ordered ZrSe1.75S0.25 (space group #160) by r2SCANh (remark: doubtful: it includes the strain energy of another functional's geometry) → enthalpy of mixing ΔH_mix from the Fd-3m end members ZrS2 and ZrSe2 0.713 meV atom⁻¹